- CaYRh (space group I4mm): r2SCAN+rVV10 reflectance (450 nm) 41 %, reflectance (550 nm) 49 %, reflectance (633 nm) 58 %, reflectance (650 nm) 59 %
- TlHg2PuBr8 (space group P-1): r2SCAN+rVV10 effective density of valence states at 300 K 1.8e+21 per cm³, distance to the next valence band of its spin 0.17 eV, distance to the valence top of the other spin 1.20 eV
- KLiPaS3 (space group Cmcm): DFT (r2SCAN) sizes of spin moments (with spin-orbit coupling, Pa) 0.86 μB
- Sc3Mg4Ag (space group P4/mmm): DFT (r2SCAN) field gradient Vzz (Ag) -4.96 ×10²¹ V/m², field gradient's asymmetry (Ag) 0.00
- Sc12Co6Ga (space group Im-3): DFT (r2SCAN) nearest neighbours (Co–Co) 2.14 Å, nearest neighbours (Sc–Co) 2.48 Å, nearest neighbours (Sc–Ga) 3.15 Å
- CuC4N2H4Cl2 (space group C2/m): r2SCAN+rVV10 elastic constant (C11) 40.9 GPa, elastic constant (C12) 12.2 GPa, elastic constant (C13) 10.4 GPa, elastic constant (C22) 159 GPa, elastic constant (C23) 17.4 GPa, elastic constant (C33) 33.3 GPa
- SrCoTeO6 (space group C2): hybrid DFT (HSE06) sizes of the largest moments within atomic spheres (Co) 0.94 μB
- C20H6F12O12S4 (space group P-1): r2SCAN+rVV10 electron density of states mass 7.1 m_e, effective density of conduction states at 300 K 4.7e+20 per cm³, distance to the next conduction band 0.77 eV, hole mass 11 m_e, hole density of states mass 8.5 m_e, effective density of valence states at 300 K 6.2e+20 per cm³
- Zn2GaAl6 (space group C2/m): DFT (r2SCAN) permittivity at 633 nm (ε1) -56, permittivity at 633 nm (ε2) 22
- AgCoRhF6 (space group P312): r2SCAN+U shifted to the HSE06 gap onset of direct absorption at 1 per μm 3.76 eV, computed onset above band gap 0.01 eV, onset of direct absorption at 10 per μm 3.90 eV, direct absorption at 589 nm 0.00 per μm, efficiency of an ideal solar cell 0.5 μm thick by direct absorption 0.4 %
- IrZn4 (space group Im-3m): DFT (r2SCAN) wavelength (dip in reflectance) 700 nm, reflectance (dip in reflectance) 32 %
- Ir5Zn2GaB2 (space group P4/mbm): DFT (r2SCAN) colour CIELAB (L*) 72, colour CIELAB (a*) 2, colour CIELAB (b*) 1, colour CIELAB (C*) 3
- Ti12AuGa3 (space group Pmmm): DFT (r2SCAN) elastic constant (C44) 70.8 GPa, elastic constant (C55) 70.2 GPa, elastic constant (C66) 70.3 GPa
- AuSnAsTe3 (space group P2_1/m), recoil-free γ-ray resonance absorption by tin-119: r2SCAN+rVV10 isomer shift against CaSnO3 or SnO2 (Sn) 3.50 mm/s, quadrupole splitting (Sn) -0.63 mm/s, field gradient Vzz (Sn) 7.27 ×10²¹ V/m², field gradient's asymmetry (Sn) 0.50
- W8Mn (space group I4/mmm): DFT (r2SCAN) bulk modulus 283 GPa
- CaSO4 (space group I4_1/a): r2SCAN shifted to the HSE06 gap refractive index at 589 nm (across c) 1.69, refractive index at 589 nm (along c) 1.67; vs experimental value: CaSO4 (γ (soluble anhydrite), hexagonal, P6222): refractive index = 1.505 (at 589 nm, in the basal plane, may retain under 0.05 H2O); CaSO4 (γ, P6222): refractive index = 1.548 (at 589 nm, along c)